| crystal | functional | remark | result |
|---|---|---|---|
| amorphous SiOxNy (O:N = 34:66) | r2SCAN+rVV10 | a learned potential made the glass | density 2.91 g/cm^3 |
| amorphous Ge₂₁Si₅Te₇₄ | a learned potential | - | density 5.185 g/cm^3; total atom concentration 28.110 atoms/nm³; average coordination number 2.638 |
| amorphous Al₀.₇₆Si₀.₁₂Zr₀.₁₂O₁.₆₂ | r2SCAN+rVV10 | a learned potential made the glass | density 3.42 g/cm^3 |
| amorphous Ge₃₅Sb₇Se₅₈ | r2SCAN+rVV10 | a learned potential made the glass | density 4.680 g/cm^3; Young's modulus 21.831 GPa; average coordination number 2.771; average bond length d_avg 2.472 angstrom; formation energy -0.168 eV per atom |
| amorphous Al51Ti40Mg9 oxide | r2SCAN+rVV10 | a learned potential made the glass | density 3.496 g/cm^3; Young's modulus 132.989 GPa; cation coordination number (mean) 5.040; average bond length d_avg 1.883 angstrom; formation energy -3.236 eV per atom |
| amorphous P₈Se₉₂ | r2SCAN+rVV10 | a learned potential made the glass | density 4.050 g/cm^3; Young's modulus 11.949 GPa; average coordination number 2.080; average bond length d_avg 2.339 angstrom; formation energy 0.077 eV per atom |
| glassy Zr–Ta–Lu–O (16.7 at.% Zr, 12.6 at.% Ta, 2.2 at.% Lu and 68.4 at.% O) | r2SCAN+rVV10 | a learned potential made the glass | density 6.75 g/cm^3 |
| amorphous Hf₀.₆₁Nb₀.₃₄Si₀.₀₅O₂.₁₇ | r2SCAN+rVV10 | a learned potential made the glass | density 7.06 g/cm^3 |